Simulation summary

Crystal, Space group, System, Functional, Remark, Result
GeSb3, R-3m, -, PBEsol, -, elastic constant C11 82.31 GPa; elastic constant C12 49.81 GPa; elastic constant C13 25.88 GPa; elastic constant C33 44.18 GPa; elastic constant C44 -10.21 GPa; highest zone-centre vibration of the computed cell 148.9 cm⁻¹
F6SrV, R-3m, -1% biaxial strain parallel to (11-20), revTPSS, -, largest spin moment on one atom 0.920 μB
Br4CdCl2IrRb, C2, +2.4% biaxial strain parallel to (100), PBEsol, -, "energy relative to the unstrained cell 2.269 meV/atom; mean in-plane stress, positive in tension 0.461 GPa"
Cs3KPb4O6, R3, -, MACE-MPA-0 (machine-learned potential), -, formation energy -1.3 eV per atom
Nb2RhSi2, P4/mbm, -, PBEsol, -, formation energy -0.8 eV per atom
AlLu2O6Sn3, C2/m, -, PBEsol, -, mean distance from the Al site to its 6 nearest neighbours 1.963 Å
La2MgY, P4mm, -, PBEsol, without LO-TO splitting, highest zone-center phonon frequency 204 cm⁻¹
ordered In0.5Ga0.5S0.25Te0.5Se0.25, Pm, -, rVV10, -, formation energy -0.4 eV per atom
ordered SnS0.5SeTe0.5, P3m1, -, rev-vdW-DF2, -, elastic constant C33 33.92 GPa; elastic constant C44 12.22 GPa; Poisson's ratio (Hill average) 0.308
ordered Ga0.5Al0.5P, P-4m2, -0.5% biaxial strain parallel to (001), GFN1-xTB (tight binding), -, "energy relative to the unstrained cell 0.358 meV/atom; mean in-plane stress, positive in tension -0.522 GPa"
GaOSc3, Pmmm, -, SevenNet-l3i5 (machine-learned potential), -, elastic Debye temperature 347.4 K
PdYZn4, R3m, -, r²SCAN, -, formation energy -0.4 eV per atom
CoCrFeSi, F-43m, -, LDA, -, volume 10 Å³ per atom
ordered Mg0.5Cd0.5Te, P-4m2, +3% biaxial strain parallel to (001), PET-MAD-S 1.6 (machine-learned potential), -, "energy relative to the unstrained cell 5.818 meV/atom; mean in-plane stress, positive in tension 0.954 GPa"
ordered Mg0.25Cd0.75O, P-43m, -0.75% strain applied along the [110] axis, HSE12, -, calculated band gap 2.3 eV
ordered GaP0.5As0.25Sb0.25, P3m1, -1% strain applied along the [1-100] axis, r²SCAN, -, lowest optical phonon at the zone centre (negative if imaginary) 43.94 cm⁻¹
ordered Sr0.2Ca0.8S, C2/m, -, HSE06, -, calculated band gap 3.4 eV
ordered Hf0.25Zr0.75O2, P2/m, -, PBEsol, -, static dielectric constant 34
La3S12Sc4Y, Pm, -, MACE-MPA-0 (machine-learned potential), -, formation energy -2.1 eV per atom
CuRh2RuTa8, I4/mmm, -, r²SCAN, -, formation energy -0.2 eV per atom
RuRh3, Pm-3m, -, HSEsol, -, calculated band gap 0.0 eV
NbPd2Pt, P4/mmm, -, HSE06, -, elastic constant C13 179.4 GPa; elastic constant C33 297.9 GPa; elastic constant C44 67.86 GPa; Poisson's ratio (Hill average) 0.356; longitudinal speed of sound in a polycrystal 4.927 km/s; transverse speed of sound in a polycrystal 2.329 km/s
Nb5Ti, C2/m, -, optB86b-vdW, -, density of states within about 0.2 eV of the Fermi level 1.569 states/eV per atom
Hf2Ge, I4/mcm, -1% biaxial strain in the (001) plane, r²SCAN, -, lowest optical phonon at the zone centre (negative if imaginary) 95.49 cm⁻¹
As2Mo, C2/m, -1.6% biaxial strain parallel to (001), LDA, -, density of states within about 0.2 eV of the Fermi level 0.327 states/eV per atom
4Hb-S2Ta, -, +0.5% biaxial strain parallel to (0001), HSE06+D3(BJ), -, "density of states within about 0.4 eV of the Fermi level 0.411 states/eV per atom; energy relative to the unstrained cell 0.771 meV/atom; mean in-plane stress, positive in tension 1.368 GPa"
NbPt3, P4/mmm, -, HSE06, -, formation energy -0.5 eV per atom
Al3BN3P, Amm2, -, PBEsol, -, formation energy -1.0 eV per atom
C3Mg2, C2/m, +1.5% biaxial strain parallel to (100), r2SCAN+rVV10, -, volume 11 Å³ per atom
Bi3In4P, P-43m, -, LDA, -, formation energy 0.0 eV per atom
AuMoPtTa, Pmmm, -, LDA, -, volume 16 Å³ per atom
InGaAl2P4, P-42m, -, PBEsol, -, volume 21 Å³ per atom